Computed values

crystal; symmetry; system; method; remark; result; lab value
rock-salt BaS; Fm-3m; (110) surface, 17.8 Å thick; DFT (PBE); -; theoretical direct band gap 1.872 eV; bulk BaS (NaCl structure, Fm-3m): smallest direct gap 3.94 eV (2 K, at X)
monoclinic HgMg5S4Se2; Cm; -; PET-OMAD-S (machine-learned potential); -; V/N 24.1 Å³ per atom; -
InGaSe2; R3m; sheet, 3 layers; HSE06 hybrid DFT; doubtful; conduction band minimum below the vacuum level 4.51 eV; -
LaMnSi2; Cmcm; (001) surface, 4.0 Å film; DFT (PBE); -; "electronic density of states near the Fermi level (within about 0.2 eV) 0.618 states/eV per atom; spin polarisation of the electronic states near the Fermi level -21.27 %; maximum local spin moment 3.226 Bohr magnetons"; -